DFT results

Task: estimate the r2SCAN+rVV10 result for CH4 adsorbed on bare α-quartz SiO2(0001), closed by siloxane bridges (coverage 0.70 per nm², intact).
Answer: E_def,surf 0.00 eV, molecular deformation energy on adsorption 0.00 eV, interaction energy of the deformed adsorbate and surface -0.12 eV, non-local van der Waals contribution to the adsorption energy -0.08 eV, adsorption ΔZPE 0.02 eV and maximum adsorbate vibrational wavenumber (harmonic approximation) 3154 cm-1